{"formula": "gaseous Co(vtms)(CO)(NO)⁻", "case": "doublet, anion of: carbonyl(nitrosyl)(vinyltrimethylsilane)cobalt", "xc": "ωB97X-D3(BJ)", "carbonyl ligand Hirshfeld spin population": 0.23, "nitrosyl ligand spin population (Hirshfeld)": 1.40}
{"formula": "AlSb (F-43m) with Sn on 1.56% of the Al sites (2.7×10²⁰ cm⁻³)", "case": "periodic array of neutral dopants, at the undoped r2SCAN+rVV10 lattice, no spin-orbit coupling", "xc": "LAK on r²SCAN geometries", "remark": "not checked against measurements", "computed Δ(EC − EV) on doping for the host-like band edges [eV]": -0.021}
{"formula": "CdTe", "sg": "F-43m", "case": "S on Te's site at the Te core of the 30° Shockley partial, Burgers vector 1/6⟨112⟩, line along ⟨110⟩, glide plane (111), lowest core structure found, one defect per 18.5 Å of line", "xc": "HSE06 on r²SCAN geometries", "remark": "the same calculation in r2SCAN missed its lab check in Si", "defect–dislocation binding energy at EF = EV + 0.82 eV, positive for attraction [eV]": 0.25, "defect–dislocation binding energy at EF = EV + 1.46 eV, positive for attraction [eV]": 0.16}
{"formula": "Al substituting for Ti at the (131) twin boundary in C54 TiSi2", "case": "1.37 solute atoms per nm², with a the shortest axis and c the longest", "xc": "r²SCAN", "remark": "not checked against measurements", "minimum E_seg with respect to an equivalent bulk TiSi2 site (negative if bound) [eV]": -0.56}